Calculated properties

PtBr2F2 (Pmna), (010) surface
functional: r2SCAN+rVV10
semilocal ionisation energy: 7.57 eV
semilocal electron affinity: 6.75 eV

orthorhombic Pt6Cu5As (Immm)
functional: r²SCAN
bulk modulus: 207 GPa